DFT results

- hexagonal Ti₃GeC₂ (P6₃/mmc): BEEF-vdW (remark: the same as without the splitting, since it is a metal in BEEF-vdW) highest zone-center phonon frequency with LO-TO splitting 655 cm⁻¹
- scheelite-type CaMoO4 (I41/a): revPBE+D3 highest zone-center phonon frequency with LO-TO splitting 892 cm⁻¹
- InTe (Fm-3m): LAK (remark: the same as without the splitting, since it is a metal in LAK) highest zone-center phonon frequency with LO-TO splitting 57.5 cm⁻¹
- LiNiPO4 (Pnma): DFT (PBE) highest zone-center phonon frequency with LO-TO splitting 1105 cm⁻¹
- hexagonal AlTi₄N₃ (P6₃/mmc): rev-vdW-DF2 (remark: the same as without the splitting, since it is a metal in rev-vdW-DF2) highest zone-center phonon frequency with LO-TO splitting 611 cm⁻¹
- EuPd2Si2 (I4/mmm): vdW-DF2 (remark: the same as without the splitting, since it is a metal in vdW-DF2) highest zone-center phonon frequency with LO-TO splitting 312 cm⁻¹
- zinc-blende GaN (F-43m): revPBE highest zone-center phonon frequency with LO-TO splitting 681 cm⁻¹, longitudinal-optical (LO) phonon frequency at the Brillouin zone center 681 cm⁻¹ [measured: zone-centre LO phonon = 743 cm⁻¹ (3C, zero-pressure value of linear fit, Raman under pressure)]
- monoclinic LaVO₄: r2SCAN, harmonic highest zone-center phonon frequency with LO-TO splitting 943 cm⁻¹
- monoclinic GaTe (C2/m): revPBE (remark: it relaxed far from the starting structure) highest zone-center phonon frequency with LO-TO splitting 264 cm⁻¹
- TiN: LAK (remark: the same as without the splitting, since it is a metal in LAK) highest zone-center phonon frequency with LO-TO splitting 523 cm⁻¹
- KI (Fm-3m): r2SCAN+D3 highest zone-center phonon frequency with LO-TO splitting 142 cm⁻¹, longitudinal-optical (LO) phonon frequency at the Brillouin zone center 142 cm⁻¹ [measured: zone-centre LO phonon = 141 cm⁻¹ (rock salt)]
- trigonal PtSe₂ (P3̄m1): DFT (r2SCAN) highest zone-center phonon frequency with LO-TO splitting 230 cm⁻¹